First-principles data

HSE06 run on Pd4Au4Ag(1 0 0) surface (I4/mmm), 16.9 Å film finished: workfunction = 4.99 eV
rev-vdW-DF2 run on TaCu5, (101) film, about 10 Å thick ({301} on the underlying tetragonal axes), with Pt for the outermost Cu finished: electronic DOS in a window of about ±0.2 eV centered on the Fermi energy = 0.488 states/eV per atom